Calculated properties

Compound, Symmetry, Method, Result
orthorhombic FrAuUSe3, Cmcm, r2SCAN+rVV10, mean Bader basin volume (Fr) 40.5 Å³; mean Bader basin volume (Au) 23.8 Å³; mean Bader basin volume (U) 20.5 Å³; mean Bader basin volume (Se) 32.5 Å³
tetragonal HfFeCo2B, P4/mmm, r²SCAN, mean Bader basin volume (Hf) 12.6 Å³; mean Bader basin volume (Fe) 12.0 Å³; mean Bader basin volume (Co) 12.3 Å³; mean Bader basin volume (B) 7.5 Å³
SrPdIn, C2/m, r²SCAN, mean Bader basin volume (Sr) 20.8 Å³; mean Bader basin volume (Pd) 26.9 Å³; mean Bader basin volume (In) 32.2 Å³
Nb4GaC2S, P-6m2, r²SCAN, mean Bader basin volume (Nb) 12.9 Å³; mean Bader basin volume (Ga) 20.1 Å³; mean Bader basin volume (C) 11.4 Å³; mean Bader basin volume (S) 18.2 Å³
Lu2Au, Pnma, r²SCAN, mean Bader basin volume (Lu) 17.5 Å³; mean Bader basin volume (Au) 37.6 Å³
orthorhombic MgZrPt, Pnma, r²SCAN, mean Bader basin volume (Mg) 6.5 Å³; mean Bader basin volume (Zr) 15.2 Å³; mean Bader basin volume (Pt) 35.9 Å³
LaTeF, P-6m2, r²SCAN, mean Bader basin volume (La) 20.6 Å³; mean Bader basin volume (Te) 39.8 Å³; mean Bader basin volume (F) 12.7 Å³
tetragonal SrCoNiAs2, I-4m2, r²SCAN, mean Bader basin volume (Sr) 18.4 Å³; mean Bader basin volume (Co) 13.2 Å³; mean Bader basin volume (Ni) 13.4 Å³; mean Bader basin volume (As) 23.2 Å³
orthorhombic Y11Ir4In9, Cmmm, r²SCAN, mean Bader basin volume (Y) 16.9 Å³; mean Bader basin volume (Ir) 28.6 Å³; mean Bader basin volume (In) 31.6 Å³
hexagonal Sc2Ru3Si, P6_3/mmc, r²SCAN, mean Bader basin volume (Sc) 10.7 Å³; mean Bader basin volume (Ru) 19.7 Å³; mean Bader basin volume (Si) 14.5 Å³
CaUAs2, R-3m, r2SCAN+rVV10, mean Bader basin volume (Ca) 14.2 Å³; mean Bader basin volume (U) 21.8 Å³; mean Bader basin volume (As) 33.7 Å³
monoclinic Hg2OCl, C2/c, r2SCAN+rVV10, mean Bader basin volume (Hg) 23.6 Å³; mean Bader basin volume (O) 13.5 Å³; mean Bader basin volume (Cl) 28.0 Å³
rhombohedral K4TlPu3Se8, R-3m, r2SCAN+rVV10, mean Bader basin volume (K) 21.6 Å³; mean Bader basin volume (Tl) 25.6 Å³; mean Bader basin volume (Pu) 21.3 Å³; mean Bader basin volume (Se) 37.8 Å³
Zr2Br3Cl3, P-62m, r2SCAN+rVV10, mean Bader basin volume (Zr) 13.4 Å³; mean Bader basin volume (Br) 35.8 Å³; mean Bader basin volume (Cl) 31.7 Å³
Co, P4132, r²SCAN, mean Bader basin volume (Co) 10.9 Å³
monoclinic SrZn3Sn2, C2/m, r²SCAN, mean Bader basin volume (Sr) 20.5 Å³; mean Bader basin volume (Zn) 19.6 Å³; mean Bader basin volume (Sn) 31.3 Å³
orthorhombic PuSI, Pmmn, r2SCAN+rVV10, mean Bader basin volume (Pu) 21.6 Å³; mean Bader basin volume (S) 31.8 Å³; mean Bader basin volume (I) 53.5 Å³
monoclinic NaLi4Cl5, C2/m, r²SCAN, mean Bader basin volume (Na) 8.4 Å³; mean Bader basin volume (Li) 3.7 Å³; mean Bader basin volume (Cl) 31.0 Å³
LaY2Rh2, Cmcm, r²SCAN, mean Bader basin volume (La) 24.4 Å³; mean Bader basin volume (Y) 18.4 Å³; mean Bader basin volume (Rh) 33.1 Å³
orthorhombic Ca5TaN4F2, Amm2, r²SCAN, mean Bader basin volume (Ca) 13.6 Å³; mean Bader basin volume (Ta) 12.5 Å³; mean Bader basin volume (N) 19.1 Å³; mean Bader basin volume (F) 14.9 Å³
triclinic C19H15BrN2O, P-1, r2SCAN+rVV10, mean Bader basin volume (C) 10.6 Å³; mean Bader basin volume (H) 5.9 Å³; mean Bader basin volume (O) 16.6 Å³; mean Bader basin volume (N) 15.5 Å³; mean Bader basin volume (Br) 36.1 Å³
monoclinic RuPtAs6, C2/m, r²SCAN, mean Bader basin volume (Ru) 16.8 Å³; mean Bader basin volume (Pt) 20.2 Å³; mean Bader basin volume (As) 19.6 Å³
monoclinic Tl2Ca2USe6, C2/m, r2SCAN+rVV10, mean Bader basin volume (Tl) 31.5 Å³; mean Bader basin volume (Ca) 13.9 Å³; mean Bader basin volume (U) 18.7 Å³; mean Bader basin volume (Se) 36.5 Å³
monoclinic Ti2Pd4In3, C2/m, r²SCAN, mean Bader basin volume (Ti) 11.1 Å³; mean Bader basin volume (Pd) 19.8 Å³; mean Bader basin volume (In) 18.1 Å³
monoclinic ZnFeVO4, C2/m, r2SCAN+U, mean Bader basin volume (Zn) 10.7 Å³; mean Bader basin volume (Fe) 7.6 Å³; mean Bader basin volume (V) 7.7 Å³; mean Bader basin volume (O) 12.2 Å³
tetragonal Nb2Ru3Ga, P4/mmm, r²SCAN, mean Bader basin volume (Nb) 12.7 Å³; mean Bader basin volume (Ru) 17.6 Å³; mean Bader basin volume (Ga) 11.9 Å³
monoclinic Ba2RhIrGa6, C2/m, r²SCAN, mean Bader basin volume (Ba) 27.1 Å³; mean Bader basin volume (Rh) 22.9 Å³; mean Bader basin volume (Ir) 26.1 Å³; mean Bader basin volume (Ga) 19.7 Å³
SrMgGa, P4/nmm, r²SCAN, mean Bader basin volume (Sr) 23.4 Å³; mean Bader basin volume (Mg) 9.2 Å³; mean Bader basin volume (Ga) 50.6 Å³
orthorhombic RbYF4, Cmcm, r²SCAN, mean Bader basin volume (Rb) 27.3 Å³; mean Bader basin volume (Y) 12.4 Å³; mean Bader basin volume (F) 18.5 Å³
Mg3Rh4As, I4/mmm, r²SCAN, mean Bader basin volume (Mg) 5.0 Å³; mean Bader basin volume (Rh) 21.0 Å³; mean Bader basin volume (As) 15.1 Å³
tetragonal BaRh2B2N, I4/mmm, r²SCAN, mean Bader basin volume (Ba) 20.4 Å³; mean Bader basin volume (Rh) 17.0 Å³; mean Bader basin volume (B) 5.9 Å³; mean Bader basin volume (N) 13.5 Å³
tetragonal SrPd9Sb2, I4_1/amd, r²SCAN, mean Bader basin volume (Sr) 18.8 Å³; mean Bader basin volume (Pd) 18.0 Å³; mean Bader basin volume (Sb) 17.4 Å³